Ni$_6$Zn$_2$N, slab model of the (111) surface, approximately 12 Å thick, indexed in the ordered unit cell, with Cu on the outermost Ni sites | GGA-PBEsol | average distance from each atom to its closest neighbor: 2.015 Å | thickness between the outermost atoms: 10.56 Å | distance from a substituent to the closest unsubstituted atom of the slab: 1.903 Å
MgRhPdZn (F-43m), Ca substituting for Mg, 1 in 8 | BEEF-vdW | near-Fermi-level density of states (DOS, window half-width ≈ 0.4 eV): 0.314 states/eV per atom
Ca2Rh4AlSi3 (C222), As substituting for Si (4-fold site), 1 in 9 | GGA-PBEsol (remark: doubtful: it relaxed to a cell whose proportions differ from the given one's by over 8%) | near-Fermi-level density of states (DOS, window half-width ≈ 0.4 eV): 0.440 states/eV per atom
hcp Ni (P63/mmc), Ga substituting for Ni, 1 in 36 | SevenNet-0 (machine-learned potential) | energy of substitution: -1.12 eV
SrCuBi (#187), Te$_{\mathrm{Bi}}$ defect, 1 out of 8 | r2SCAN+rVV10+SOC | near-Fermi-level density of states (DOS, window half-width ≈ 0.4 eV): 0.262 states/eV per atom
Ir2Ni3Pt9Ag2 (I4/mmm) | r2SCAN meta-GGA (remark: doubtful) | magnetization M: 0.28 Bohr magnetons per atom
TaMo (#129), Mo$_{\mathrm{Ta}}^{0}$ defect (next to 5 Mo and 9 Ta), 32-site supercell | HSE06 hybrid DFT | near-Fermi-level density of states (DOS, window half-width ≈ 0.4 eV): 0.560 states/eV per atom
Ga$_5$Al$_2$As$_6$Sb (#8), Sb$_{\mathrm{As}}^{0}$ defect (site 6 of 6), 42-atom supercell, referenced to the pure elements | mBEEF (remark: doubtful: it includes the strain energy of another functional's geometry) | defect formation energy: 0.55 eV
InAu$_2$Sb (#123), Ge$_{\mathrm{Sb}}$ defect, 1 out of 8 | TM | near-Fermi-level density of states (DOS, window half-width ≈ 0.4 eV): 0.433 states/eV per atom
Pb$_2$O$_3$(001) surface (#14), film thickness 10.8 Å | GGA-PBEsol | specific surface energy: 0.69 J/m²
MoIr$_2$(100) surface (#62), film thickness 4.8 Å | GAM (remark: doubtful: it includes the strain energy of another functional's geometry) | specific surface energy: 2.96 J/m²
Mn$_2$PtNi$_9$ (#65) | PBEsol+DMFT | largest local d moment surviving at long times in the paramagnet: 3.454 μB | instantaneous d-shell moment (maximum over sites): 3.631 μB
NbW$_2$(10-10) surface (#164), film thickness 15.6 Å | r2SCAN meta-GGA | near-Fermi-level density of states (DOS, window half-width ≈ 0.2 eV): 0.648 states/eV per atom
Mg2CdZnSe4 (Cm) | HSE06 hybrid DFT | theoretical minimum vertical band gap: 2.586 eV
Zr$_3$SiN (#63) | GGA-PBEsol | ΔH$_f$: -1.31 eV atom⁻¹
Pd4Cu3As (I4/mmm), neutral Cu vacancy (next to 4 As, 2 Cu and 8 Pd), 32-atom cell | HSE06 hybrid DFT | near-Fermi-level density of states (DOS, window half-width ≈ 0.4 eV): 0.284 states/eV per atom
Sr$_2$HfTiO$_6$ (#12), Zr$_{\mathrm{Ti}}$ defect, 1 out of 4 | HSE06 hybrid DFT | energy of substitution: -0.50 eV
Nb3Ru5B2 (P4/mbm) | GGA-PBEsol | near-Fermi-level density of states (DOS, window half-width ≈ 0.4 eV): 0.314 states/eV per atom
Rb$_2$CoNi$_2$S$_4$ (#69) | r2SCANh | theoretical maximum gap around the Fermi energy: 1.547 eV | theoretical energy gap between occupied and unoccupied states: 1.547 eV | highest spin moment of any atom: 1.098 μB
NbSe (P-6m2) | GGA-PBEsol | B$_0$: 167 GPa
Ba$_2$TiRuO$_6$ (#123) | DFT-LDA | near-Fermi-level density of states (DOS, window half-width ≈ 0.4 eV): 0.378 states/eV per atom | highest spin moment of any atom: 0.003 μB
Ti$_2$V$_2$GaS$_8$(110) surface (#44), film thickness 14.5 Å | GGA-PBEsol | vacuum work function: 5.16 eV
LiNaPb$_2$BrCl$_5$ (#1) | PBEsol+D3(BJ) (remark: doubtful: it includes the strain energy of another functional's geometry) | mixing energy relative to LiNaPb$_2$Cl$_6$ and LiNaPb$_2$Br$_6$ in the R3 structure: 0.945 meV per atom
Ca3Ga4Al2 (C2/m), (010) surface, 6.6 Å film | DFT-LDA (remark: doubtful: it includes the strain energy of another functional's geometry) | specific surface energy: 1.13 J/m²